First-principles data

When the (010) face of CsCuAs (cesium copper arsenide) [C2/m] (4.1 Å film) is calculated with PBEsol, the surface energy is 0.59 J m⁻².
When the point defect Ga_Al (site 2 of 2) in ZnAl2SeTe3 [P1] (10% Ga) is calculated with HSE06, the a-axis lattice constant is 5.944 Å, the unit-cell parameter b is 5.959 Å, the c lattice constant is 7.135 Å, the mean dopant–neighbour distance over the 4 closest atoms is 2.590 Å and the relative change in volume per atom is -0.036 %.
We ran r2SCAN on the (100) face of BaMg2AgSi (barium magnesium silver silicide) [I4mm] (9.1 Å film) and found that its surface energy is 0.85 J m⁻².
When the (10-10) face of EuHgPb intermetallic [P63mc] (4.3 Å film) is calculated with PBEsol, the total magnetic moment per atom is 2.45 Bohr magnetons per atom.
When Ta15Sc2Nb13C15 (tantalum scandium niobium carbide) [Cm] (far pair) is calculated with r2SCAN+SOC, the DOS within ~0.4 eV of EF is 0.394 states/eV per atom.
We ran PBEsol on the (110) face of MnRuIrGe (manganese ruthenium iridium germanide) [F-43m] (4.2 Å film) and found that its electron work function is 4.73 eV.
When the (001) surface of Pd2Te [I4/mmm] (8.2 Å film) is calculated with r2SCAN, the DOS within ~0.2 eV of EF is 0.602 states/eV per atom.
When ScPdP (scandium palladium phosphide) [Pnma] is calculated with MACE-MPA-0 (machine-learned potential), the cell volume per atom is 16.0 A^3/atom.
When LaPd2Ga intermetallic [R-3m] is calculated with PBEsol, the single-crystal elastic constant C13 is 68.42 GPa, the single-crystal elastic constant C33 is 115.3 GPa, the single-crystal elastic constant C44 is 24.91 GPa, the Poisson's ratio (Hill) is 0.349, the longitudinal sound speed in the polycrystalline material is 3.960 km/s and the polycrystalline transverse sound velocity is 1.905 km/s.
When the (11-20) surface of Pt2NiSi4 [R-3m] (5.7 Å film) is calculated with HISS (remark: doubtful: it includes the strain energy of another functional's geometry), the surface energy is 1.48 J m⁻².
We ran PET-OMAD-S (machine-learned potential) on the (11-20) face of hexagonal ditantalum nitride [P-31m] (10.5 Å film) and found that its surface energy is 3.12 J m⁻².
When substitutional vanadium on the niobium site in A15 Nb3Si (1 in 24) is calculated with r2SCAN, the DOS within ~0.4 eV of EF is 1.030 states/eV per atom.
We ran r2SCAN on Al substituting for In in Cu2InGaTe4 [I-42m] (1 in 4) and found that its substitutional energy is -0.14 eV.
When Ti2PdCu2 intermetallic [P4/nmm] is calculated with HSE06 (remark: doubtful: it includes the strain energy of another functional's geometry), the formation energy per atom is -0.34 eV per atom.
When the (100) surface of Ti2VSi2 [P4/mbm] (12.9 Å film) is calculated with vdW-DF2, the electron work function is 4.38 eV.
We ran r2SCAN on the point defect Ga_Zn in La3ZnO6 (lanthanum zinc oxide) [Cmc21] (1 in 4) and found that its DOS within ~0.4 eV of EF is 0.782 states/eV per atom.
When MgTiTa2O8 (magnesium titanium tantalum oxide) [C2] is calculated with HSE06, the a-axis lattice constant is 6.570 Å, the unit-cell parameter b is 10.50 Å and the c lattice constant is 4.835 Å.
When the point defect Cu_Ag in SrAgCrSe3 (strontium silver chromium selenide) [P21/m] (1 in 4) is calculated with r2SCAN+rVV10, the total magnetic moment per cell is 12 Bohr magnetons and the maximum local spin moment is 3.094 Bohr magnetons.
We ran LDA on the point defect Au_Cu in Hf4RhCu intermetallic [P4/mmm] (1 in 4) and found that its DOS within ~0.4 eV of EF is 0.694 states/eV per atom.
When an atomically thin sheet of C3NH5Br [P-1] (1 layer) is calculated with rVV10, the CBM depth below vacuum is 3.20 eV.
We ran HISS on the (11-20) face of In4NP3 [P3m1] (8.0 Å film) and found that its CBM depth below vacuum is 4.05 eV.
When the (11-20) face of Au6AgSn8 intermetallic [R-3] (8.1 Å film) is calculated with PBEsol, the surface energy is 0.62 J m⁻².
We ran PBEsol on the (110) face of Ca2AgIn intermetallic [Pmma] (9.1 Å film) and found that its DOS within ~0.2 eV of EF is 0.742 states/eV per atom.
We ran r2SCAN+D3(BJ) on the point defect Pb_Bi (site 3 of 3) in ScBi3Sb2Te9 [P3m1] (1 in 9) and found that its a-axis lattice constant is 4.294 Å, its c lattice constant is 31.21 Å, its mean dopant–neighbour distance over the 6 closest atoms is 3.227 Å and its relative change in volume per atom is -0.601 %.